Calculated properties

Within DFT-r2SCAN, MgIrZn4 [P6/mmm] is found to have a real relative permittivity (n² − k²) at 633 nm of -11 and an imaginary part of the dielectric constant at a wavelength of 633 nm of 19.
Ba6Te4O12Cl4 [C2/m] was studied in DFT-r2SCAN, where its calculated direct gap Eg^dir equals 4.21 eV and its calculated E_gap with SO coupling equals 4.11 eV.
MgZr3Pd12 [P4/mmm] was studied in DFT-r2SCAN, where its lightness in the CIE L*a*b* color space equals 84, its a* (CIELAB colour) equals -3, its CIELAB b* equals 0.00 and its C* equals 3.
Within DFT-r2SCAN, Ba2LuReO6 [Fm-3m] is found to have an average volume per atom of 14.3 A^3/atom.